Computed values

the Σ67 (972)[-111] symmetric tilt grain boundary in fcc Al / LAK + Landauer transport (remark: the same calculation in r2SCAN missed its lab check) / resistance–area product (RA): 0.388 fΩ m² / R̄: 34.4 % / ballistic Landauer conductance per unit area: 0.8870 ×10¹⁵ S/m²
amorphous indium gallium zinc oxide with an atomic ratio of In:Ga:Zn = 10:1:1, O atom (bonded to 4 In; 2.84 Å from the defect) at an O vacancy holding one H (charge -1; as H on metal; the missing O was bonded to 4 In; nearest metals In at 1.7 Å, In at 1.9 Å, In at 2.2 Å, In at 3.1 Å and In at 3.7 Å) / r2SCAN (remark: such values missed their lab check; a learned potential made the glass; it may ionize in a larger cell; metals trap two of the electrons, and in HSE06 such forms are almost never as stable as charge +1) / ¹⁷O NMR quadrupolar coupling parameter C_Q: -1.37 MHz / EFG tensor asymmetry: 0.41
clean ruthenium (0001) surface, reaction Hf(MeCp)2Me(OMe) → Hf(MeCp)2(OMe)* + Me* (Hf(MeCp)2Me(OMe) = methoxo(methyl)bis(methylcyclopentadienyl)hafnium) at a full inhibitor layer of trimethoxy(propyl)silane (bound by Si(nPr)(OMe)3 → SiC6H15O3* + ½ H2; 1.9 per nm²), simulation cell cross-section 1.57 nm² / rev-vdW-DF2//r²SCAN+rVV10 (remark: not checked against measurements; a product has no bond to the surface, and might desorb) / energy change of reaction from isolated reactants to adsorbed products: 0.46 eV
α-Al2O3 (surface orientation (0001), no adsorbates), ordered monolayer of the amine C8H19N (R-NH2 → RNH2*, R = octyl), coverage 5.11 molecules nm⁻², 1 per surface cell / rev-vdW-DF2 / number of gauche defects in the tails: 0 per cell / average number of bonds to the surface: 1 per molecule / d(N_mol–Al_surf): 2.03 Å